Simulation summary

amorphous GaZnO_x (Ga/Zn = 2/1), Ga atom (bonded to 4 O; 2.42 Å from the defect) at an O vacancy (charge +2; the missing O was bonded to 2 Ga and 1 Zn; nearest metals Ga at 2.3 Å, Zn at 2.3 Å, Ga at 2.4 Å, Ga at 3.1 Å and Ga at 3.4 Å)
functional: LAK on r2SCAN geometries
remark: such values missed their lab check; a learned potential made the glass
⁷¹Ga quadrupolar coupling constant C_Q: 13.2 MHz

amorphous GaZnO_x (Ga/Zn = 5/1), Ga atom (bonded to 4 O and 1 H; to 4 O without the defect; 1.81 Å from the defect) at an O vacancy with one H 2.1 Å away (charge -1; as H on metal; the missing O was bonded to 3 Ga; the metals nearest to the vacant site are Ga at 1.5 Å, Ga at 1.7 Å, Ga at 2.5 Å, Ga at 3.5 Å and Zn at 3.5 Å)
functional: DFT (r2SCAN)
remark: such values missed their lab check; a learned potential made the glass; metals trap two of the electrons
⁷¹Ga quadrupolar coupling constant C_Q: -17.5 MHz
η (EFG): 0.54

amorphous GaZnO_x (Ga/Zn = 1/1), Ga atom (bonded to 4 O at 1.84 to 1.86 Å), defect-free, quenched sample 6
functional: LAK on r2SCAN geometries
remark: such values missed their lab check; a learned potential made the glass
⁷¹Ga quadrupolar coupling constant C_Q: 13.0 MHz

amorphous InGaO_x (In/Ga = 1/2), Ga atom (bonded to 4 O; 2.99 Å from the defect) at an O vacancy holding two H (charge +2; as one H on metal and a hydroxyl; the missing O was bonded to 2 In and 1 Ga; nearest metals Ga at 1.9 Å, In at 2.7 Å, Ga at 3.0 Å, Ga at 3.2 Å and In at 3.4 Å)
functional: HSE06 on r2SCAN geometries
remark: such values missed their lab check; a learned potential made the glass
⁷¹Ga quadrupolar coupling constant C_Q: 24.5 MHz

amorphous In-Ga oxide (In:Ga = 1:5), Ga atom (bonded to 5 O at 1.82 to 2.11 Å), defect-free, quenched sample 5
functional: LAK on r2SCAN geometries
remark: such values missed their lab check; a learned potential made the glass; the sign means little, as η is near 1
⁷¹Ga quadrupolar coupling constant C_Q: -20.0 MHz

amorphous 1:4:1 indium-gallium-zinc oxide, Ga atom (bonded to 4 O; 2.90 Å from the defect) at an O vacancy holding one H (charge -1; as H on metal; the missing O was bonded to 1 In, 1 Ga and 1 Zn; nearest metals Ga at 1.7 Å, In at 2.0 Å, Zn at 2.2 Å, Ga at 3.2 Å and Ga at 3.7 Å)
functional: DFT (r2SCAN)
remark: such values missed their lab check; a learned potential made the glass; metals trap two of the electrons, and in HSE06 such forms are almost never as stable as charge +1
⁷¹Ga quadrupolar coupling constant C_Q: 16.8 MHz
η (EFG): 0.04

am-Ga2O3, Ga atom (neighbours O at 1.84, 1.85, 1.90 and 1.92 Å; nearest metal Ga at 2.95 Å; 1.72 Å from the defect) at an O vacancy (charge +2; the missing O was bonded to 3 Ga; nearest metals Ga at 1.7 Å, Ga at 2.1 Å, Ga at 2.8 Å, Ga at 3.1 Å and Ga at 3.6 Å)
functional: LAK on r2SCAN geometries
remark: such values missed their lab check; a learned potential made the glass; includes a lasting rearrangement of the glass
⁷¹Ga quadrupolar coupling constant C_Q: 17.4 MHz
η (EFG): 0.71

amorphous 2:3:1 indium-gallium-zinc oxide, Ga atom (bonded to 5 O and 1 H; to 6 O without the defect; 2.16 Å from the defect) at an O vacancy holding one H (charge +1; as H on metal; the missing O was bonded to 2 In and 2 Ga; nearest metals Ga at 1.9 Å, Ga at 2.2 Å, In at 2.4 Å, In at 2.4 Å and Zn at 3.5 Å)
functional: HSE06 on r2SCAN geometries
remark: such values missed their lab check; a learned potential made the glass
⁷¹Ga quadrupolar coupling constant C_Q: 17.1 MHz